DFT results

## adsorbate-free Ru(0001), surface Ru atom (bonded to 9 Ru, and to C of the adsorbate; level with the adsorbate-free surface's top heavy atom; one of 9 alike) beside the adsorbed product of the step AlMe2* → AlMe* + Me* (earlier: AlMe3 monomer dissociates at its bond to Me), adsorbed at an areal density of 0.99/nm²
r²SCAN+rVV10 results
remark: one Me had left the Al atom beforehand, which the equation doesn't show; the product may have lower forms
shortest Ru-Ru bond distance: 2.58 Å
max. Ru-Ru bond distance: 2.75 Å
Ru(surface)-C(adsorbate) bond distance: 2.29 Å